According to HSE, CaB2F8 in C2/m has a calculated band gap of 10.44 eV.
According to TM, the Cr4SnS8 (110) surface in F-43m (film thickness 10.6 Å) has a calculated band gap of 0.00 eV.
According to evGW0@PBEsol, Mg2Al2Se5 in P-3m1 has a calculated band gap of 2.75 eV.
According to HSE06+D3(BJ), a sheet of Nb2CSTe in P3m1 (2 layers) has a calculated band gap of 0.00 eV.
According to GGA-PBEsol, SrCuNiP2 in I-4m2 has a calculated band gap of 0.00 eV.
At the GGA-PBEsol level, the Co2ZnSi (110) surface in P4/mmm (film thickness 3.8 Å) shows a calculated band gap of 0.00 eV.
According to rev-vdW-DF2, the (11-20) surface of K3LaBr6 in R-3 (16.5 Å film) has a calculated band gap of 3.50 eV.
According to r²SCAN, Zn3Cd3SeSTe4 in Cm has a calculated band gap of 1.18 eV.